First-principles data

We ran r2SCAN on sigma-5 (310)[001] symmetric tilt grain boundary in fcc Cu with Ar impurity (1 solute atom per 0.81 nm²) (remark: only its sign was checked against measurements) and found that its ΔW_sep per solute atom (Rice-Wang), as-cleaved solute site, negative for embrittlement is -3.80 eV and its areal change in separation energy caused by the solute, with no solute rearrangement to other sites on the fracture surface is -0.75 J m⁻². We ran r2SCAN on Mo_Si at the (114)[1-10] symmetric tilt grain boundary in C11b WSi2 (1 solute atom per 0.82 nm²) (remark: not checked against measurements; the fracture surfaces are metastable) and found that its ΔW_sep per solute atom (Rice-Wang), as-cleaved solute site, negative for embrittlement is 0.73 eV, its areal change in separation energy caused by the solute, with no solute rearrangement to other sites on the fracture surface is 0.14 J m⁻² and its energy to transfer the solute from a substitutional site in bulk WSi2 to the free-surface site where cleavage leaves it is -2.47 eV. We ran r2SCAN on hcp Ru (10-11)[1-210] symmetric tilt grain boundary containing Ga (1 solute atom per 0.66 nm²) (remark: only its sign was checked against measurements) and found that its Rice-Wang strengthening energy per solute atom (positive = strengthening, negative = embrittling), solute in its most stable site on either fracture surface is -1.04 eV and its change in ideal work of separation per area, solute in its most stable free-surface site on either side is -0.25 J m⁻². When sigma-5 (210)[001] symmetric tilt grain boundary in fcc Au with B impurity (1 solute atom per 0.76 nm²) is calculated with RPBE (remark: only its sign in r2SCAN was checked against measurements), the ΔW_sep per solute atom (Rice-Wang), as-cleaved solute site, negative for embrittlement is -0.15 eV. When substitutional Ti_Sc at the coincidence boundary between Al3Sc (111) and Si-terminated 3C-SiC (111) (areal solute density 1/1.16 nm⁻², commensurate 4:13 surface cells, θ = 13.9°, ε(SiC) = 4.1%, 4.1%) is calculated with r2SCAN (remark: this method missed its lab check; an idealized interface, with no sites tried inside the SiC; the conductor would break within itself first), the Rice-Wang change in work of separation per solute atom, solute on the Al3Sc fracture surface (negative if embrittling) is 0.57 eV and the ΔW_sep (solute on the Al3Sc fracture surface) is 0.08 J m⁻². We ran r2SCAN on Ti at the coincidence boundary between Rh (111) and TiN (001) (areal solute density 1/1.00 nm⁻², commensurate 16:11 surface cells, θ = 4.3°, ε(TiN) = 2.4%, -0.8%) (remark: this method missed its lab check; an idealized interface, with no sites tried inside the TiN; the host has moments that may be an artifact) and found that its ΔW_sep per solute atom (Rice-Wang), solute on the Rh fracture surface, negative for embrittlement is -0.23 eV and its change in work of separation per unit area (solute on the Rh fracture surface) is -0.04 J m⁻². We ran PBEsol on the Σ5 (310)[001] symmetric tilt CSL boundary in L1₂ Al3Sc with Al substituted by Ta (1 solute atom per 1.06 nm²) (remark: not checked against measurements) and found that its ΔW_sep per solute atom (Rice-Wang), as-cleaved solute site, negative for embrittlement is 1.02 eV. When W at the coincidence-site-lattice (CSL) interface of Cu(111) and trigonal Ta2N(0001) with Ta termination (areal solute density 1/0.72 nm⁻², commensurate 13:9 surface cells, θ = 13.9°, ε(Ta2N) = -1.2%, -1.2%) is calculated with PBEsol (remark: the same calculation in r2SCAN missed its lab check; an idealized interface, with no sites tried inside the Ta2N; the conductor would break within itself first), the Rice-Wang change in work of separation per solute atom, solute on the Ta2N fracture surface (negative if embrittling) is 0.82 eV.